When Rh$_3$PtB (C2/m) is calculated with r2SCAN, the mean Bader charge (Rh) is -0.02 e, the mean Bader charge (Pt) is -0.21 e and the mean Bader charge (B) is 0.26 e.
When IrCu3Zn (P21/m) is calculated with r2SCAN, the mean Bader charge (Ir) is -0.74 e, the mean Bader charge (Cu) is 0.12 e and the mean Bader charge (Zn) is 0.37 e.
When Mg$_8$NiZn$_2$ (C2/m) is calculated with r2SCAN, the mean Bader charge (Mg) is 1.36 e, the mean Bader charge (Ni) is -4.50 e and the mean Bader charge (Zn) is -3.20 e.
We ran r²SCAN+rVV10 on BaBeBr$_4$ (Pnna) and found that its mean Bader charge (Ba) is 1.58 e, its mean Bader charge (Be) is 1.69 e and its mean Bader charge (Br) is -0.82 e.